compound; system; method; remark; result
dissociation of gaseous MgI(OH) into MgI and OH; -; B2GP-PLYP-D3(BJ)//ωB97X-D3(BJ); not checked against measurements; BDE(0 K) 4.54 eV
gas-phase reaction AlCl2(NEtMe) → AlHCl2 + MeN=CHMe; -; ωB97M(2)//PBE0-D3(BJ); not checked against measurements; enthalpy of reaction at 298 K 164.0 kJ/mol
bare, unpassivated NiSi(010) (space group No. 62, Pnma setting, b shortest); "Si atom (in C6H18N3Si; bonded to 3 N, and to Si of the surface) of reacted SiH(NMe2)3 (split into C6H18N3Si (on Si) and H (on Ni)), surface concentration Γ = 0.89 nm⁻²"; PBEsol ΔSCF on r2SCAN+rVV10 geometries; "its lab check passed, but had no case like this; the thin slab distorts; the surface is metastable, as it has a lower form; other products may be lower"; "EB(Si 2p3/2) (EF = 0, calibrated to one experimental line) 101.40 eV; Si 2p3/2 binding energy shift relative to the substrate peak 1.63 eV"
N adsorbed on clean RuAl(110), coverage 12.0 nm⁻²; reaction 1/2 N2(g) → N(surface), surface unit cell of 1.00 nm²; rev-vdW-DF2//r2SCAN+rVV10; "r2SCAN+rVV10 missed its lab check; a rebuilt layer, which a real surface needn't reach; r2SCAN+rVV10's magnetism here may be an artefact"; "mean differential reaction energy over the range from zero to this coverage -0.49 eV; incremental reaction energy, averaged from 8.0 per nm² up to this coverage -0.72 eV"
a-InGaZnO4 cooled at a rate of 270 × 10¹² K/s; "O atom (bonded to 2 Ga and 1 Zn; 3.22 Å from the defect) at an O vacancy (charge 0; the missing O was bonded to 1 In and 2 Zn; nearest metals Zn at 1.7 Å, Zn at 1.7 Å, In at 2.5 Å, Ga at 3.6 Å and Zn at 3.6 Å)"; HSE06 on r2SCAN geometries; "such values missed their lab check; a learned potential made the glass"; ¹⁷O C_Q 5.21 MHz
gas-phase dissociative electron attachment e⁻ + EtPO3H2 → CH3CHP(O)(OH)2 + H⁻; parent molecule: ethylphosphonic acid; CCSD(T)//ωB97X-D3(BJ); not checked against measurements; 0 K thermochemical threshold energy 3.51 eV
amorphous In-Ga-Zn-O (In:Ga:Zn = 1:3:2); "Zn atom (bonded to 4 O; 2.91 Å from the defect) at interstitial H (charge -1; as H on metal; nearest metals In at 1.8 Å, Zn at 2.2 Å, Zn at 2.9 Å, Zn at 2.9 Å and Ga at 3.1 Å)"; LAK on r2SCAN geometries; "such values missed their lab check; a learned potential made the glass; usually not the lowest form at this charge; includes a lasting rearrangement of the glass"; ⁶⁷Zn NMR quadrupolar coupling parameter C_Q 22.5 MHz
h-BN (monolayer, free-standing), defect: Pb_B; -; dielectric-dependent range-separated hybrid r2SCAN; such values missed their lab check; "(+/0) defect level above the top of the valence band 1.16 eV; absolute (+1/0) transition level (vacuum level = 0) -6.69 eV; (0/-) defect level above the top of the valence band 3.30 eV; absolute (0/-1) transition level (vacuum level = 0) -4.54 eV"